First-principles data

[rev-vdW-DF2//r2SCAN+rVV10] α-cristobalite SiO2(101) with 4.9 single silanols per nm², reaction O-VO(OiPr)2* + H → O-VO(OiPr)(OCMe2)* + H2 (hydrogen abstraction by a radical; following O-H* + VO(OiPr)3 → O-VO(OiPr)2* + iPrOH; the grafted V is bonded to one O of the surface), 1.63 nm² cell (remark: not checked against measurements): activation energy with respect to the adsorbed reactant = -0.03 eV, transition-state energy relative to the separated reactants = -0.09 eV, activation energy of the reverse reaction starting from the adsorbed products = 1.14 eV, max(Ej − Ei) over all states i and later states j of the reaction path, including the desorbed state = 0.05 eV